When the initial uptake of MoO2Cl2 after the inhibitor ethanol (100 Pa; a layer with a one-molecule gap in each cell wherever it stays) on bare Mo(110) versus AlN(0001), with NH2 on three in four of the top Al atoms and NH3 on the rest (precursor at 10 Pa) is calculated with transition-state theory on optB88-vdW//r2SCAN+rVV10 (no better than guessing on published processes) (remark: r2SCAN+rVV10 missed its lab check on sticking probabilities; first steps on ideal surfaces, not a film's selectivity; the limits are for a further step that takes 1 s or no time; this approach missed its lab check on selectivity; uptake on AlN is rough; uptake on Mo(110) is rough), the lower limit of log10 of the uptake-rate ratio Mo(110)/AlN at 250 °C is 3.0, the lower limit of log10 of the uptake-rate ratio Mo(110)/AlN at 400 °C is 3.7, the lower limit of log10 of the uptake-rate ratio Mo(110)/AlN at 550 °C is 4.0, the upper limit of log10(R_Mo(110)/R_AlN) for uptake at 250 °C is 6.0, the upper limit of log10(R_Mo(110)/R_AlN) for uptake at 400 °C is 5.9 and the upper limit of log10(R_Mo(110)/R_AlN) for uptake at 550 °C is 5.9.